Simulation summary

P6/mmm VB2(10-11)/Pnma GeSe(100) junction, lattice match 2; r2SCAN+rVV10 (remark: this method failed a lab check: work of separation); ideal work of separation (W_sep) 0.822 J m⁻²
Pm-3m NdZn(100)/Pmc21 AlInN2(010) [wurtzite (10-10)] junction; r2SCAN+rVV10; shortest nearest-neighbor distance across the interface 2.31 Å; interfacial dipole -1.27 eV
Mo on AlGaSb2(110); DFT-r2SCAN; specific interface energy γi 0.827 J m⁻²
F-43m BN(110)/P3121 GeO2(10-11); r2SCAN+rVV10 with HSE06 band edges; band offset VBM(BN) − VBM(GeO2) 1.54 eV; band offset CBM(BN) − CBM(GeO2) 1.90 eV